DFT results

With r²SCAN+rVV10, we obtain for the band of the O-H stretch of OH bonded to Hf and Zr (one mode per cell) at the reacting site after the step Zr-O-H* + HfCl4 → Zr-O-HfCl3* + HCl (earlier: ZrCl4 binds at O-H and loses Cl as HCl, then H2O replaces the grafted group's Cl with OH, releasing HCl (three times)) on α-cristobalite SiO2(101) with 4.9 single silanols per nm² (1.6 nm² cell) (remark: such values missed their lab check in r2SCAN+rVV10; the product may have lower forms) a harmonic wavenumber of 3796 cm-1, an anharmonic wavenumber (Morse estimate) of 3608 cm-1 and a harmonic wavenumber with D in place of H of 2764 cm-1.